According to PBE+D3(BJ), GeSi$_{3}$O$_{8}$ (space group C2/m, #12) has a computed smallest valence-to-conduction band gap at the same k-point of 3.909 eV.